formula & symmetry & case & functional & remark & result \\
\hline
first transition state in the aqueous cleavage of the Si-N bond of Si(NHSiH3)2(OH)-NHSiH3 (a cluster model of silicon nitride) by HF with H3O⁺ & - & 3 further explicit waters, etchant at 1 mol/L, its parts already together, associative path; at this point: Si-F forms and 2 H transfers & B3LYP-D4/C-PCM & - & Si-N bond distance (bond to the leaving group) 1.860 Å; magnitude of the imaginary vibrational frequency 159 cm⁻¹; silicon–fluorine separation along the forming bond 2.429 Å; angle between the forming bond and the leaving-group bond 173 deg \\
beryllium–rhodium neutral-atom pair in isolation & - & lowest state found, referenced to the free atoms & scalar-relativistic ωB97M-V & not checked against measurements & V(r = 0.125 Å) 8312.3 eV; V(r = 0.15 Å) 6016.1 eV; V(r = 0.2 Å) 3539.2 eV; V(r = 0.25 Å) 2290.2 eV; V(r = 0.3 Å) 1530.8 eV; V(r = 0.35 Å) 1044.7 eV \\
low-density a-InGaZnO$_4$ (ρ = 5.24 g/cm³) & - & O atom (neighbours Zn at 1.91 Å (which has 4 O), Zn at 1.97 Å (4 O), In at 2.11 Å (6 O)), defect-free, melt-quenched sample 3, broadened by 1 eV, energy scale aligned to the experimental peak of ZnO & LAK with a full core hole on r2SCAN geometries & such values missed their lab check; a learned potential made the glass & O K-edge onset energy (σ = 0.25 Mb) 531.37 eV; normalized first moment of the O K-edge XAS spectrum over 528–548 eV 538.39 eV; O K-edge NEXAFS peak position (1st of 3) 533.3 eV; position of the 2nd of 3 oxygen K-edge absorption peaks 538.1 eV; E$_{peak}$ (O K-edge absorption, peak 3 of 3) 546.9 eV \\
a-SiO$_2$ (4.1 OH/nm²) & - & band of the C-C stretch of CH bonded to two C (mixed with the skeletal bend at CH bonded to two C; bend of CH bonded to two C; the 4th highest in wavenumber of 4 such; one mode per cell) at the reacting site after the step O-H* + SiPh(OMe)3 → O-SiPh(OMe)2* + MeOH, 1.5 nm² per periodic cell & rev-vdW-DF2 & not checked against measurements; one small patch, and a learned potential made the glass; the product may have lower forms & IR intensity per cell with the field normal to the surface 3.8 km/mol \\
LiNbO3-type lithium metatantalate & - & W interstitial & DD-RSH-CAM & - & W–O nearest-neighbour bond length for charge +1 2.11 Å; W–O nearest-neighbour bond length for charge 0 2.13 Å \\
MnP-type nickel monosilicide & Pnma & complex of a vacant Ni site and a Co substitutional on Ni, minimum-energy geometry along the jump path & RPBE & a rival form or path lies close; not checked against measurements & lowest principal value of the force dipole tensor (positive when it dilates the crystal) -8.2 eV; middle principal value of the elastic dipole tensor P$_{ij}$ (positive = expands the crystal) -5.9 eV; elastic dipole tensor, max. principal value (> 0 for expansion) -4.0 eV \\
HfF4(100) & - & ligand transfer F* + SiCl4 → Cl* + SiFCl3, which hands Cl to a top Hf atom (originally bonded to 6 F), 1.52 nm² cell & r2SCAN+rVV10 & not checked against measurements & binding energy of the reactant on the surface before reaction (negative if bound) -0.60 eV; reaction energy at infinite separation of both reactants and products -0.30 eV; energy of the adsorbed product state with respect to the separated reactants -0.73 eV; desorption energy of the product molecule 0.42 eV \\
an O vacancy holding one H in amorphous In-Zn oxide (In:Zn = 2:1) & - & - & HSE06 (relaxed in HSE06) & a learned potential made the glass; not checked against measurements; in r2SCAN it would probably ionise first at some sites & SD over sites of the lowest one-hop barrier from H on a metal to a hydroxyl, charge state +1 0.36 eV; σ(E$_a$,min) over sites for a single metal-to-metal H hop, q = +1 0.43 eV \\
a-Si$_3$N$_4$ with 4.3 NH$_2$/nm² and 4.3 NH/nm² & - & reaction CHO2* + H2O → HCOOH + OH* at a full inhibitor layer of HCOOH (bound by HCOOH + NH2* → CHO2* + NH3; 4.3 per nm²), in-plane cell area 1.16 nm² & r2SCAN+rVV10 & this method missed its lab check on layers' densities and losses; its edge-sharing tetrahedra may be unusually reactive; one patch of a glass that a learned potential made; the slab has a lower form & activation barrier relative to the adsorbed state 0.78 eV; transition-state energy relative to the separated reactants 0.21 eV; adsorbed-product state energy with respect to the isolated reactants -0.29 eV; reaction energy including product desorption, relative to the separated reactants -0.11 eV; desorption energy E$_{des}$ of the gas-phase product 0.18 eV \\
the aqueous cleavage of the Si-Ge bond of SiH3-GeH3 (a cluster model of SiGe) by HF2⁻ & - & 3 further explicit waters, etchant at 1 mol/L, associative path & ωB97M-V/C-PCM//B3LYP-D4 & this method missed its lab check & free energy of the pre-reaction complex with respect to the isolated reactants at 25 °C 35.1 kJ mol⁻¹; ΔG of TS1 for Si-F bond formation at 25 °C with respect to the separate reactants 54.0 kJ mol⁻¹; Gibbs free energy of the first intermediate (adduct) relative to the separated reactants at 25 °C 47.1 kJ mol⁻¹; ΔG of the second intermediate vs. separated reactants (bond broken, new group bound to the center, 25 °C) 62.7 kJ mol⁻¹; G(TS3, 2 H transfers) − ΣG(isolated reactants) at 25 °C 82.8 kJ mol⁻¹; Gibbs free energy of the product complex relative to the separated reactants at 25 °C -58.5 kJ mol⁻¹ \\
gas-phase dissociative electron attachment e⁻ + BHEt2 → BHEt + C2H5⁻ & - & - & CCSD(T)//ωB97X-D3(BJ) & not checked against measurements & 0 K thermochemical threshold energy 4.50 eV \\
gas-phase dissociation MeCH=NH → CH3CHN + H & - & parent molecule: ethanimine & ωB97M-V//ωB97X-D3(BJ) & not checked against measurements & energy required to break the bond at T = 0 K 3.79 eV \\
the gas-phase reaction Al(C2H5)I2 → AlHI2 + C2H4 & - & - & RPBE//PBE0-D3(BJ) & the same calculation in ωB97M-V missed its lab check & Δ$_r$H(298 K) 107.8 kJ mol⁻¹ \\
OH on an outer site of N in free-standing monolayer MoSi2N4 & - & - & r2SCAN+rVV10 & such values missed their lab check & (+/0) charge transition level above the VBM -0.16 eV; (+/0) charge transition level below the CBM 2.06 eV; Fermi-level position of the +1/0 charge-state transition, with the vacuum level as zero -5.63 eV \\
asymmetric 21.8° grain boundary (1 -5 3)/(1 -17 5) (Σ21) in L12 Al3Sc & - & - & PBEsol + Landauer transport & the same calculation in r2SCAN missed its lab check on pure metals' clean boundaries & specific resistance (resistance × area) 1.62 fΩ m²; mean electron reflection probability for incidence from the (1 -5 3) grain 48.0 %; mean electron reflection probability for incidence from the (1 -17 5) grain 48.6 %; Landauer conductance divided by cross-sectional area 0.2972 ×10¹⁵ S/m² \\
α-aluminum(III) oxide & R-3c & Au interstitial, charge state +1 & r2SCAN & such values missed their lab check, which had only other elements & ΔE$_B$(Al 2p) w.r.t. perfect bulk (initial-state approx., 1 atom, 1.5 Å from defect center) 0.87 eV; ΔE$_B$(Al 2p) w.r.t. perfect bulk (initial-state approx., 1 atom, 2.4 Å from defect center) 0.64 eV; ΔE$_B$(Al 2p) w.r.t. perfect bulk (initial-state approx., 1 atom, 2.5 Å from defect center) 0.57 eV; ΔE$_B$(Al 2p) w.r.t. perfect bulk (initial-state approx., 1 atom, 3.1 Å from defect center) 0.45 eV; ΔE$_B$(Al 2p) w.r.t. perfect bulk (initial-state approx., 1 atom, 3.8 Å from defect center) 0.76 eV \\